Formula & Space group & Case & Functional & Remark & E$_f$ [eV per atom] \\
\hline
FeSe2I & C2/m & - & PBEsol & - & -0.20 \\
InAl$_4$N$_2$As$_3$ & I$\bar{4}$m2, no. 119 & - & LDA & - & -0.55 \\
ScSiSe3 & R-3 & - & LDA & doubtful: it includes the strain energy of another functional's geometry & -1.04 \\
Tl2HCl & P4/mmm & - & r²SCAN & - & -0.25 \\
HfSn3Se8 & P-3m1 & - & rev-vdW-DF2 & - & -0.55 \\
PtN$_2$O$_2$ & R$\bar{3}$m, no. 166 & - & vdW-DF-cx & - & -0.49 \\
Cu$_2$HgPbS$_4$ & I$\bar{4}$2m, no. 121 & - & r²SCAN & - & -0.29 \\
NbMo$_6$ & Fmmm, no. 69 & - & HSE06 & - & -0.02 \\
Na2TlCl5 & I4mm & - & PET-OMAD-S (machine-learned potential) & - & -1.21 \\
SrSiOSe$_2$ & P2$_1$2$_1$2$_1$, no. 19 & - & PBEsol & - & -1.83 \\
Ca$_4$Cu$_3$Zn & Pmm2, no. 25 & - & PBEsol & - & -0.13 \\
PbHg3Te4 & I-42m & - & r²SCAN & - & -0.19 \\
Ti$_2$GeSiO$_8$ & I$\bar{4}$, no. 82 & - & SevenNet-0 (machine-learned potential) & - & -2.50 \\
Zr$_2$VS$_4$Se$_2$ & P3m1, no. 156 & - & rev-vdW-DF2 & - & -1.22 \\
SbAl$_3$N$_2$P$_2$ & P3m1, no. 156 & - & PBEsol & - & -0.46 \\
Ba$_2$NiAs$_2$ & I4/mmm, no. 139 & - & PBEsol & - & -0.57 \\
W$_3$Ge$_4$ & I4/mmm, no. 139 & - & PET-OMAD-S (machine-learned potential) & - & 0.00 \\
Sc$_2$TiBiO$_6$ & R3, no. 146 & - & LDA & doubtful: it includes the strain energy of another functional's geometry & -3.02 \\
Ba$_2$CaNbO$_6$ & C2/m, no. 12 & - & r²SCAN & - & -3.03 \\
FeAgCu$_2$ & I$\bar{4}$m2, no. 119 & - & HSE06 & doubtful: it includes the strain energy of another functional's geometry & 0.20 \\
Sr$_4$Bi$_2$O & I4/mmm, no. 139 & - & PBEsol & - & -1.53 \\
Hf2Ni3Cu3 & R32 & - & TPSS & doubtful: it includes the strain energy of another functional's geometry & -0.32 \\
Sc$_3$RhIr$_2$Ge$_3$ & Amm2, no. 38 & - & vdW-DF-cx & doubtful: it includes the strain energy of another functional's geometry & -0.99 \\
Ga$_2$Si$_2$O$_7$ & C2/m, no. 12 & - & SCAN & - & -2.59 \\
Ruddlesden-Popper Sr$_2$HfO$_4$ & - & - & PBEsol & - & -3.29 \\
Ni3Au8 & C2/m & - & MS-PBEl & doubtful: it includes the strain energy of another functional's geometry & 0.07 \\
CSi$_3$ & P$\bar{4}$m2, no. 115 & - & HSE06 & doubtful: it includes the strain energy of another functional's geometry & 0.21 \\
InSbSeTe2 & R-3m & R-3m order with 0% unlike pairs & r2SCAN+D3(BJ) & - & -0.32 \\
hexagonal SrNiO$_3$ & - & - & r2SCAN+rVV10 & - & -2.00 \\
AuSbTe & C2/c, no. 15 & - & PET-OMAD-S (machine-learned potential) & doubtful: it relaxed to a cell whose proportions differ from the given one's by over 8% & -0.10 \\
CrGeO$_4$ & P$\bar{4}$2$_1$m, no. 113 & - & r²SCAN & - & -1.98 \\
C15 TaV$_2$ & Fd$\bar{3}$m, no. 227 & - & r²SCAN & doubtful: it includes the strain energy of another functional's geometry & -0.11 \\